Formula, Symmetry, Case, Functional, Strain perpendicular to the (0001) plane [%]
AlGa₂InO₆, R3̄, (0001)-plane biaxial strain: -0.75%, DFT-r2SCAN, 0.443